Calculated properties

Task: estimate the r2SCAN+D3(BJ) result for NbSeS in C2/m.
Answer: density 5.472 g/cm³, mean distance to the nearest neighbour 2.508 Å, lattice constant a 24.94 Å, lattice constant b 3.429 Å, lattice constant c 5.933 Å and β of the conventional cell 102.6 °

Q: What does PBEsol give for Ce1 Gd1 Ni1 Zn3 in Pmm2, no. 25 (superlattice with 1/1 periodicity)?
A: The mean distance from Ce to its 14 nearest neighbours is 3.097 Å.

Task: estimate the BEEF-vdW result for Co1 Fe1 Mo1 Pt1 in P4/mmm, no. 123 (superlattice with 2/2 periodicity) (remark: doubtful).
Answer: formation energy -0.10 eV/atom

Task: estimate the r2SCAN result for Cd1 Hf1 Pd2 in Fm-3m, no. 225.
Answer: calculated band gap 0.00 eV

Q: What does PET-OMAD-S (machine-learned potential) give for Al1 Au4 Ga1 Mg2 in P-6m2, no. 187 (superlattice with 2/2 periodicity)?
A: The shear modulus (Hill average) is 39.51 GPa, the Young's modulus (Hill average) is 105.1 GPa, the Poisson's ratio (Hill average) is 0.330, the longitudinal speed of sound in a polycrystal is 3.771 km/s, the transverse speed of sound in a polycrystal is 1.900 km/s and the elastic Debye temperature is 243.4 K.

Q: What does HSE06 give for YLuLa6O2 in Pmma (2 + 2 superlattice)?
A: The formation energy is -1.16 eV/atom.

Task: estimate the PET-OMAD-S+D3(BJ) (machine-learned potential) result for ZnSiAsP in P-4 (2 + 2 superlattice).
Answer: shear modulus (Hill average) 47.34 GPa, Young's modulus (Hill average) 120.0 GPa, Poisson's ratio (Hill average) 0.268, longitudinal speed of sound in a polycrystal 5.916 km/s, transverse speed of sound in a polycrystal 3.332 km/s and elastic Debye temperature 410.7 K

Q: What does BEEF-vdW give for Mn2Ir5Rh5 in Pmmm (1 + 1 superlattice)?
A: The density of states within about 0.4 eV of the Fermi level is 1.052 states/eV per atom, the spin polarisation near the Fermi level is 24.16 % and the largest spin moment on one atom is 2.818 μB.